Simulation summary

orthorhombic Bi$_2$BaTe$_4$ [Cmcm, No. 63] by r²SCAN+rVV10 (remark: has imaginary modes; without LO-TO splitting) → maximum zone-center phonon frequency (no LO-TO splitting) 137 cm^-1